| Formula | Symmetry | Theory | Energy of formation [eV per atom] |
|---|---|---|---|
| ZrSi4C5 | P3m1, #156 | PBEsol | -0.11 |